Simulation summary

Within r2SCAN, La3Au5Zn6 (Immm) (remark: metallic, and in good metals electrons carry most of the heat) is found to have a K/μ of 3.46, a P-wave velocity V_P of 3.49 km s⁻¹, a transverse speed of sound of 1.60 km s⁻¹, an average sound speed v_avg of 1.80 km s⁻¹, a θ_D of 197 K and a minimum lattice contribution to the thermal conductivity of 0.50 W/(m K).